Crystal; Case; Method; Hirshfeld group charge Q of the atoms originating from the first reactant [e]; sum of atomic spin populations over the first reactant
product complex for the gas-phase ligand-exchange reaction WHBr4 + AlH3 → WH2Br3 + AlH2Br; total electron spin 1/2; ωB97X-V; -0.11; 0.98